- Sn3AuCa3Ge2 [#157], neutral Va(Sn), 27-atom supercell: DFT (r2SCAN) (remark: doubtful: the result may have an error that comes from the set-up or the analysis) mean outward shift of the defect site's first shell of neighbours 0.102 Å
- NbWMo, (110) film, about 8 Å thick ({10-10} on the underlying hexagonal axes), with Al for the outermost W: MS-PBEl density of states within about 0.2 eV of the Fermi level 0.825 states/eV per atom
- Cs3AgAuI [C2/c]: DFT (PBEsol) energy of formation -0.51 eV per atom
- CdAt2, sheet: hybrid DFT (HSE06) computed widest gap near the Fermi level 2.816 eV, computed gap between filled and empty levels 2.816 eV
- Sr3AgIn, (001) film, about 11 Å thick ({110} on the underlying tetragonal axes): DFT (r2SCAN) work function 2.92 eV
- In3Ag3Y3Sr2Ba [#44]: DFT (PBEsol) density 6.256 g/cm³, mean distance to the nearest neighbour 3.230 Å, lattice constant a 5.396 Å, lattice constant b 16.15 Å, lattice constant c 7.600 Å, mean distance from Sr to its 8 nearest neighbours 3.251 Å
- MgRbP [#129]: PET-OMat-S (machine-learned potential) volume 27.4 Å³ per atom
- PbIn2F4 [#139]: r2SCAN+rVV10 energy of formation -2.16 eV per atom
- ZnBeTe2(010) surface [#8], t_film = 10.3 Å: DFT (PBEsol) electron affinity 3.60 eV
- ScW5 [C2/m]: DFT (r2SCAN) density of states within about 0.4 eV of the Fermi level 0.669 states/eV per atom
- MgCu2Se2 [R-3m], (10-11) surface, 10.0 Å film: MVS electron affinity 3.86 eV
- indium monotelluride (InTe) [#166], sheet, 2 layers thick: rVV10 electron affinity 4.53 eV
- Sn3Si4C3 [#8]: DFT (r2SCAN) density of states within about 0.4 eV of the Fermi level 0.181 states/eV per atom
- Al2InGa5As7Sb [Pm]: vdW-DF (remark: doubtful: it includes the strain energy of another functional's geometry) energy of mixing from In3Ga5As7Sb and Al3Ga5As7Sb in the Pm structure 6.607 meV/atom
- PdTiSi [#62], Bi(Ti), substitution level 1/8: optB86b-vdW (remark: doubtful: it includes the strain energy of another functional's geometry) substitution energy 3.78 eV
- PdIrHfSc [#216]: DFT (r2SCAN) lattice constant a 6.537 Å, density 12.41 g/cm³, mean distance to the nearest neighbour 2.830 Å, shortest distance between two atoms 2.830 Å
- VNb4C5 [#12], B(C) (next to 4 Nb and 2 V), substitution level 1/15: HISS density of states within about 0.4 eV of the Fermi level 0.230 states/eV per atom
- GaCo2Hf [#225]: DFT (PBEsol) density of states within about 0.4 eV of the Fermi level 0.567 states/eV per atom, spin polarisation near the Fermi level 33.18 %, largest spin moment on one atom 0.552 μB
- mercury chromium selenide (HgCr2Se4) [#227], neutral Va(Se), 28-site supercell, all Δμ = 0 relative to the elemental phases: hybrid DFT (HSE06) (remark: doubtful: it includes the strain energy of another functional's geometry) defect formation energy 2.13 eV
- Sc6YLa [#187], neutral La(Sc) (site 2 of 2), 24-atom supercell: MS0 density of states within about 0.4 eV of the Fermi level 1.509 states/eV per atom
- Ti3N [#167], neutral Ti(i), 32-atom host supercell, Ti-rich regime: DFT (r2SCAN) defect formation energy 4.24 eV
- PdPtSi2 [#11], neutral Va(Pt), 32-atom supercell: DFT (PBEsol) density of states within about 0.4 eV of the Fermi level 0.264 states/eV per atom
- Pd3TiPt4Si2Ge2 [#107]: DFT (r2SCAN) volume 15.6 Å³ per atom
- SnNiFeO4 [#74], Bi(Fe), substitution level 1/4: DFT (r2SCAN) substitution energy 2.51 eV